Task: estimate the HSE06 result for NbIrGe [#187] (remark: without LO-TO splitting).
Answer: top zone-centre optical mode 263 1/cm

Q: What does WC give for IrB [#194] (remark: without LO-TO splitting)?
A: The top zone-centre optical mode is 650 1/cm.

Q: What does PBEsol give for YMn2Hg [R3m] (remark: doubtful; without LO-TO splitting)?
A: The top zone-centre optical mode is 238 1/cm.

Q: What does PBEsol give for LiCdInSe3 [#8] (+1.2% biaxial strain in the (001) plane) (remark: without LO-TO splitting)?
A: The top zone-centre optical mode is 378 1/cm.

Task: estimate the GAM result for AgIn3P2Te2 [#115] (remark: without LO-TO splitting).
Answer: top zone-centre optical mode 285 1/cm

Q: What does HSE06 give for V2Ru3In [#123] (remark: without LO-TO splitting)?
A: The top zone-centre optical mode is 347 1/cm.

Q: What does PBEsol give for GaAl3N4 [#38] (remark: without LO-TO splitting)?
A: The top zone-centre optical mode is 714 1/cm.

Task: estimate the LDA result for CoTe [#194] (remark: without LO-TO splitting).
Answer: top zone-centre optical mode 230 1/cm

Q: What does HSE06 give for CaIrSn [#129] (+3% biaxial strain in the (001) plane, other dimensions held) (remark: without LO-TO splitting)?
A: The top zone-centre optical mode is 199 1/cm.

Task: estimate the Stillinger-Weber (force field) result for Cd2HgZn3S6 [#156] (remark: without LO-TO splitting).
Answer: top zone-centre optical mode 450 1/cm

Task: estimate the HSE06 result for Sr2GaO4 [#139] (remark: without LO-TO splitting).
Answer: top zone-centre optical mode 586 1/cm

Task: estimate the PBEsol result for Mo3WO12 [#1] (remark: without LO-TO splitting).
Answer: top zone-centre optical mode 1029 1/cm

Task: estimate the vdW-DF3-opt2 result for L1₂-ordered Pt3Ag (+2.4% biaxial strain in the (001) plane) (remark: without LO-TO splitting).
Answer: top zone-centre optical mode 199 1/cm

Task: estimate the PET-MAD-S 1.6 (machine-learned potential) result for SnGe3C8 [#156] (remark: without LO-TO splitting).
Answer: top zone-centre optical mode 1198 1/cm

Task: estimate the PBEsol result for SrCaAg2Ga2 [#164] (remark: without LO-TO splitting).
Answer: top zone-centre optical mode 197 1/cm

Q: What does r²SCAN give for YbNi2Si2 [#139] (remark: without LO-TO splitting)?
A: The top zone-centre optical mode is 378 1/cm.